Computed values

## O(2×2)/Ru(0001) surface with hcp-site O at 1/4 ML coverage, C atom (bonded to 3 H and N; one of 8 alike) of intact adsorbed Ti(NMe2)4, surface coverage 0.99 nm⁻²
RPBE ΔSCF on r²SCAN+rVV10 geometries results
remark: its lab check passed, but had no case like this
core-level C 1s binding energy (from the Fermi level, calibrated to one measured line): 285.18 eV

## isolated neutral Zn–Ru diatomic system, energy: CM frame, scattering: classical, potential: repulsive part, state: lowest found
scalar-relativistic ωB97M-V results
remark: not checked against measurements
momentum-transfer cross section (at 100 eV): 4.11 Å²
momentum-transfer cross section (at 300 eV): 2.58 Å²
momentum-transfer cross section (at 1000 eV): 1.42 Å²
momentum-transfer cross section (at 3000 eV): 0.778 Å²

## amorphous InGaZnO₄, O atom (bonded to 2 In, 1 Ga and 1 Zn; 3.01 Å from the defect) at an O vacancy holding one H (charge +1; as H on metal; the missing O was bonded to 2 In and 1 Zn; nearest metals In at 2.1 Å, In at 2.1 Å, Zn at 2.3 Å, Ga at 2.9 Å and Zn at 3.1 Å)
DFT-r2SCAN results
remark: not checked against measurements; a learned potential made the glass; the structure isn't a minimum in HSE06; without the cell's charged background, about 0.2 eV higher per unit of positive charge; with the core hole its sign may differ
initial-state O 1s binding-energy shift (relative to its element's mean in the defect-free film): -0.07 eV
initial-state O 1s binding-energy shift (relative to the same atom without the defect): 0.23 eV

## gas-phase reaction AlBr3(CO) → AlBr3 + CO
a collision-limit estimate on CCSD(T)//PBE0-D3(BJ) results
remark: not checked against measurements
log10 of an upper bound on the high-pressure rate constant in s⁻¹ (200 °C): 12.5